DFT results

Crystal	System	Theory	Remark	Result
clean (0001) facet of Ru	triisobutylaluminium adsorbed on a full inhibitor layer of butanethiol (bound by BuSH → C4H9S* + ½ H2; 5.7 per nm²), less one molecule per cell,, 1.57 nm² cell	transition-state theory on optB88-vdW//r²SCAN+rVV10	not checked against measurements; with estimated vibrations	k<sub>B</sub> T² d ln k<sub>des</sub>/dT for molecular desorption at 250 °C 1.05 eV; decadic logarithm of the molecular desorption rate constant in s⁻¹ at 150 °C 7.0; decadic logarithm of the molecular desorption rate constant in s⁻¹ at 250 °C 9.4; decadic logarithm of the molecular desorption rate constant in s⁻¹ at 350 °C 11.0
H/O/TiN(111) with a full O layer on the next-layer N sites and an H:O ratio of 1:3, H sitting on O	(benzene)(1,3-cyclohexadiene)ruthenium adsorbed, 0.93 nm² cell	optB88-vdW//r²SCAN+rVV10	not checked against measurements	molecular adsorption energy (negative if bound) -1.05 eV
amorphous HfO<sub>2</sub> surface bearing 6.7 OH groups per nm²	reaction Mo(NMe2)4 → Mo(NMe2)3* + NMe2* (Mo(NMe2)4 = tetrakis(dimethylamido)molybdenum), 1.19 nm² cell, gas at 10 Pa	transition-state theory on r²SCAN+rVV10	this method missed its lab check on sticking probabilities; a lower path may exist; a spin crossing wasn't calculated; a structure isn't fully relaxed; crowded by its periodic images; one patch of a glass that a learned potential made; other bonds change too; the path was followed in a higher electronic state; with estimated vibrations	log10 of the prefactor of the reaction from the adsorbed state in s⁻¹ at 250 °C 13.2; log k (base 10, k in s⁻¹) for the surface reaction from the adsorbed state at 250 °C -0.4
clean (110) facet of W	reaction Mo(cht)(CO)3 → C10H7MoO3* + H* (by C-H scission; Mo(cht)(CO)3 = tricarbonyl(cycloheptatriene)molybdenum) at a full inhibitor layer of ethanol (bound by EtOH → C2H5O* + ½ H2; 6.7 per nm²), less one molecule per cell,, 1.48 nm² cell	r²SCAN+rVV10	an unconfirmed saddle; the inhibitors move aside, over an unknown barrier; the reference layer relaxed to a lower form	QTAIM charge of the reacting W atom at the transition state 0.37 e; QTAIM charge of the reacting C atom at the transition state -0.30 e; QTAIM charge of the reacting H atom at the transition state -0.18 e
amorphous Al<sub>2</sub>O<sub>3</sub> (7.2 OH per nm²) after chemisorption of Mo(PhEt)2 as O-Mo(PhEt)(PhEt·H)* at O-H* sites, with no ligand released	reaction Mo(PhEt)(PhEt·H)* + H2 → Mo(PhEt·H)(H2)* + PhEt, 2.22 nm² cell	ωB97M-V//r²SCAN+rVV10	not checked against measurements; a lower path may exist; one patch of a glass that a learned potential made; the slab has a lower form	transition-state energy relative to the adsorbed state 1.26 eV; transition-state level, with the zero of energy at the separated reactants 1.19 eV
hydroxylated α-cristobalite SiO<sub>2</sub>(101) (4.9 single silanols/nm²)	reaction O-H* + Ru(PhEt)(Et-chd) → O-Ru(Et-chd)(PhEt·H)* (Ru(PhEt)(Et-chd) = (1-ethyl-1,4-cyclohexadiene)(ethylbenzene)ruthenium), 1.63 nm² cell	ωB97M-V//r²SCAN+rVV10	r2SCAN+rVV10 missed its lab check on barriers; a lower path may exist	transition-state energy relative to the adsorbed state 2.21 eV; transition-state level, with the zero of energy at the separated reactants 1.13 eV
amorphous Si3N4 with 4.3 F and 4.3 NH per nm²	reaction Hf(OtBu)4 → Hf(OtBu)3* + OtBu* (opening one of the surface's Si-N bonds; Hf(OtBu)4 = tetrakis(tert-butoxo)hafnium), 1.16 nm² cell, gas at 10 Pa	transition-state theory on rev-vdW-DF2//r²SCAN+rVV10	this method missed its lab check on sticking probabilities; a higher saddle may lie on the way; crowded by its periodic images; its edge-sharing tetrahedra may be unusually reactive; one patch of a glass that a learned potential made; the slab has a lower form; with estimated vibrations	log k (base 10, k in s⁻¹) for the surface reaction from the adsorbed state at 250 °C 5.3
clean (100) facet of Cu	reaction HfCp(NMe2)3 → Hf(C5H5)(NMe2)2* + NMe2* (HfCp(NMe2)3 = (cyclopentadienyl)tris(dimethylamido)hafnium), 1.01 nm² cell, gas at 10 Pa	transition-state theory on optB88-vdW//r²SCAN+rVV10	r2SCAN+rVV10 missed its lab check on sticking probabilities; crowded by its periodic images; the adsorbed molecule has a nearly broken bond; the product can fall back, so it assumes a further step that takes 1 s	log10 of the net turnover frequency in s⁻¹ at 150 °C, neglecting competing reactions -0.2; log10 of the net turnover frequency in s⁻¹ at 250 °C, neglecting competing reactions -2.8; log10 of the net turnover frequency in s⁻¹ at 350 °C, neglecting competing reactions -5.1; log10 of the net turnover frequency in s⁻¹ at 450 °C, neglecting competing reactions -6.7
silicon (100) surface, 2×1 dimer reconstruction, with one hydrogen atom on each dimer atom	reaction C4H10O3P* + H2O → BuPO3H2 + OH* at a full inhibitor layer of butylphosphonic acid (bound by BuPO3H2 + H* → PC4H10O3* + H2; 5.1 per nm²), 1.18 nm² cell	rev-vdW-DF2//r²SCAN+rVV10	r2SCAN+rVV10 missed its lab check on layers' densities and losses	transition-state energy relative to the adsorbed state 0.94 eV; transition-state level, with the zero of energy at the separated reactants 0.58 eV; reaction energy to the adsorbed products, relative to the separated reactants -0.65 eV; reaction energy to the fully separated products, referenced to the separated reactants 0.55 eV; product desorption energy 1.20 eV
amorphous Ta<sub>2</sub>O<sub>5</sub> (4.7 OH·nm⁻²) following chemisorption of Ru(chd)(CO)<sub>3</sub> as Ru(chd)(CO)<sub>2</sub>* + CO	reaction Ru(chd)(CO)2* + H2 → Ru(chd)(CO)2(H2) (which leaves the surface), 1.27 nm² cell, gas at 10 Pa	transition-state theory on optB88-vdW//r²SCAN+rVV10	not checked against measurements; one patch of a glass that a learned potential made; the precursor's own reaction is doubtful; the slab has a lower form	E<sub>a</sub>,des of the gaseous product at 250 °C (Arrhenius) 0.98 eV; base-10 logarithm of the product desorption rate constant in s⁻¹ at 250 °C 8.4
bare cubic TaN(100), distorted	reaction Hf(OiPr)4 → C12H27HfO4* + H* (by C-H scission, on the surface's metal atoms; Hf(OiPr)4 = tetraisopropoxohafnium), 1.54 nm² cell	r²SCAN+rVV10	not checked against measurements; a structure isn't fully relaxed; the ideal slab's distortion is peculiar to this cell	reaction energy to the adsorbed products, relative to the separated reactants -5.44 eV
clean (0001) facet of Co	reaction MoO2Cl2 → MoO2Cl* + Cl* at a full inhibitor layer of butylphosphonic acid (bound by BuPO3H2 → PC4H10O3* + ½ H2; 5.4 per nm²), 1.47 nm² cell, gas at 10 Pa	transition-state theory on optB88-vdW//r²SCAN+rVV10	not checked against measurements; from a constrained structure, not a true saddle; the inhibitors move aside, over an unknown barrier; the product can fall back, so it assumes a further step that takes 1 s; the top may be a constrained point on the way into the layer; with estimated vibrations	log10 of the net turnover frequency in s⁻¹ at 250 °C, neglecting competing reactions -33.2; log10 of the net turnover frequency in s⁻¹ at 400 °C, neglecting competing reactions -26.5; log10 of the net turnover frequency in s⁻¹ at 550 °C, neglecting competing reactions -24.1